NaLiNb2O4 [P-3m1, No. 164] / r2SCAN meta-GGA / specific isochoric heat capacity cv at T = 298 K: 0.538 J/(g K)